Calculated properties

reduced-density amorphous InGaZnO4 (ρ = 4.75 g cm⁻³), Zn atom (neighbours O at 1.88 and 1.98 Å; H at 1.69 Å; nearest metal In at 2.66 Å; 1.69 Å from the defect) at an O vacancy holding one H (charge -1; as H on metal; the missing O was bonded to 2 In and 1 Zn; nearest metals Zn at 1.8 Å, In at 2.3 Å, In at 2.3 Å, Ga at 3.2 Å and Ga at 3.7 Å) / LAK on r2SCAN geometries (remark: such values missed their lab check; a learned potential made the glass; metals trap two of the electrons, and in HSE06 such forms are almost never as stable as charge +1) / ⁶⁷Zn quadrupolar coupling constant C_Q 28.8 MHz / asymmetry ηQ of the quadrupole coupling tensor 0.79